We ran harmonic transition-state theory on RPBE//rev-vdW-DF2 on the elementary step cyclo[CH(SiH)CHCHCHCH]* → cyclo[CH(Si)CHCHCHCH]* + H* over Si-terminated MoSi2(112) (tetragonal phase) (remark: the surface itself rearranges; the barrier may be too low, as DFT didn't follow the whole path) and found that its log10 k_fwd (s⁻¹) at 200 °C is 7.0, its log10 k_fwd (s⁻¹) at 300 °C is 8.2, its log10 k_fwd (s⁻¹) at 400 °C is 9.1 and its log10 of the reverse rate constant in s⁻¹ at 300 °C, per site at unit coverages is 4.0.